Calculated properties

Crystal; Symmetry; Case; Functional; Remark; Result
fluorinated m-HfO₂(001) with 7.6 bridging F/nm²; -; "surface O atom (bonded to 2 Hf, and to C of the adsorbate; 0.1 Å below the adsorbate-free surface's top heavy atom) beside intact adsorbed hexafluoroacetylacetone (enol), θ = 0.95 nm⁻²"; PBEsol ΔSCF on r2SCAN+rVV10 geometries; "its lab check passed, but had no case like this; one of several forms of this termination; the surface is metastable, as it has a lower form; at best metastable, as a reacted form is lower"; "core-level O 1s binding energy (from the vacuum level of the adsorbate-free surface, calibrated to one measured line) 537.97 eV; core-level O 1s binding-energy shift (relative to the substrate's own line) 1.46 eV"
amorphous oxide with a metal composition of In:Ga:Zn = 2:3:1; -; "O atom (of a hydroxyl; neighbours Ga at 2.02 Å (which has 5 O), Ga at 2.04 Å (6 O), Ga at 2.23 Å (5 O); H at 0.969 Å; 0.97 Å from the defect) at interstitial H (charge -1; as a hydroxyl; nearest metals Ga at 2.4 Å, Ga at 2.5 Å, In at 2.6 Å, Ga at 2.7 Å and In at 2.9 Å)"; HSE06 ΔSCF on r2SCAN geometries; "a learned potential made the glass; it may ionize in a larger cell; metals trap two of the electrons, and in HSE06 such forms are almost never as stable as charge +1; without the cell's charged background, about 0.2 eV higher per unit of positive charge"; core-level O 1s binding-energy shift (relative to its element's mean in the defect-free film) 1.32 eV
tetragonal Al3 Ru2; I4/mmm, tetragonal; point defect Ti(Ru); r2SCAN meta-GGA; -; "Bader charge of Ti 1.11 e; magnetic moment of Ti 0 μB; relaxation volume 5.9 Å³; shortest Ti-Ru distance 2.50 Å; shortest Ti-Al distance 2.70 Å"
Si(110) with H termination away from the reaction site; -; reaction SiH2Cl2(g) → SiHCl2* + H* (dissociative adsorption) at two top atoms that face each other across a trough (bare Si and bare Si), 1.25 nm² supercell; transition-state theory on r2SCAN+rVV10; "this method missed its lab check on barriers; a barrierless path may exist"; "log10 of the rate of crossing the barrier in s⁻¹ (from the gas at 1 Torr, per free site, 400 °C) 3.1; log10 of the rate of crossing the barrier in s⁻¹ (from the gas at 1 Torr, per free site, 600 °C) 2.8; log10 of the rate of crossing the barrier in s⁻¹ (from the gas at 1 Torr, per free site, 800 °C) 2.7; log10 of the rate of crossing the barrier in s⁻¹ (from the gas at 1 Torr, per free site, 1000 °C) 2.7"